DFT results

With r2SCAN+rVV10, we obtain for WHgI<sub>6</sub> [P4<sub>2</sub>/mcm] a mass per unit volume of 5.33 g/cm^3, an energy relative to competing phases of 120 meV per atom and a cohesive energy E<sub>c</sub> of 2.32 eV atom⁻¹.
With r2SCAN+rVV10, we obtain for MnS<sub>2</sub> [R-3m] a net magnetization of 0.00 μB per atom.